Q: What does DFT (r2SCAN) give for AlB₃Sb₂As₂ (Pm)?
A: The energy of mixing from B2SbAs and Al2SbAs in the R3m structure is 198.8 meV/atom.